Calculated properties

With vdW-DF-C09, we obtain for monoclinic GaAlO3 (space group Cm) a m_h* (harmonic average over directions) of 4.044 mₑ. Calculations on Hf4ZrN5 (space group R-3m) (-0.5% biaxial strain in the (0001) plane) with DFT (PBEsol) yield a lattice parameter a of 3.168 angstrom, a lattice constant c of 39.20 angstrom, a ρ_calc of 12.80 g cm⁻³, an average nearest-neighbor distance ⟨d_NN⟩ of 2.236 angstrom, a shortest N–X distance (X in the first shell) of 2.214 angstrom and a longest N bond length in the first coordination shell of 2.288 angstrom. With DFT (PBE), we obtain for BaPbHf2O6 (space group P4/mmm) a computed bandgap energy of 3.45 eV. Calculations on monoclinic Pb8SeTe7 (space group C2/m) with r2SCAN meta-GGA yield a computed minimum direct energy gap of 1.058 eV. Calculations on AlNbRu6 (space group P4/mmm) (+3.6% biaxial strain in the (001) plane) with DFT (PBEsol) yield an average DOS within approximately ±0.2 eV of the Fermi level of 1.417 states/eV per atom, an E(ε) − E(0) of 28.12 meV atom⁻¹ and a half-trace of the in-plane stress tensor (compression negative) of 7.493 GPa. With r2SCAN meta-GGA, we obtain for monoclinic Cu7AuIn4 (space group P2/m) (on the lattice of Ni7AuIn4) a computed bandgap energy of 0.00 eV. Calculations on CdAuP3 (space group C2/m) (-2% biaxial strain in the (010) plane) with PBE+D3(BJ) (remark: doubtful: it includes the strain energy of another functional's geometry) yield an E(ε) − E(0) of 7.379 meV atom⁻¹. Calculations on NbCrSi (space group P-62m) (on the lattice of NbCrGe) with DFT (PBEsol) yield an average nearest-neighbor distance ⟨d_NN⟩ of 2.496 angstrom and an average of the 9 shortest interatomic distances from the Si site of 2.560 angstrom. With DFT (PBEsol), we obtain for a two-dimensional (2D) nanosheet of Sn2CO2 (+6% biaxial strain in its plane) (remark: without LO-TO splitting) a highest optical phonon frequency at Γ of 634 cm-1. Calculations on cubic ThSi (space group Pm-3m) with r2SCAN+SOC yield an average DOS within approximately ±0.2 eV of the Fermi level of 1.263 states/eV per atom, a ⟨v_F⟩ of 3.501 10⁵ m/s and an energy difference ΔE with respect to the Pnma phase of 363.5 meV atom⁻¹. Calculations on a two-dimensional (2D) nanosheet of Mn2AsPTe6 with DFT-LDA (remark: doubtful) yield a work function of 4.55 eV. With DFT (PBE), we obtain for WMoN2 (space group P3m1) (+2% biaxial strain in the (0001) plane) a (0001) out-of-plane strain of -1.267 %. Calculations on hexagonal SnWTe4 (space group P-6m2) (-3% biaxial strain in the (0001) plane) with rev-vdW-DF2 yield an average DOS within approximately ±0.2 eV of the Fermi level of 0.422 states/eV per atom and a half-trace of the in-plane stress tensor (compression negative) of -2.148 GPa. Calculations on L21 NbRu2Al with PET-MAD-S 1.6 (machine-learned potential) yield a bulk elastic modulus of 211 GPa. With PET-OMat-S (machine-learned potential), we obtain for rhombohedral Cd2PCl (space group R3m) (+0.8% biaxial strain in the (0001) plane) an E(ε) − E(0) of 1.082 meV atom⁻¹ and a half-trace of the in-plane stress tensor (compression negative) of 0.717 GPa. Calculations on tetragonal RhAl4 (space group I4/m) with DFT (PBEsol) yield an average volume per atom of 14.6 Å³/atom.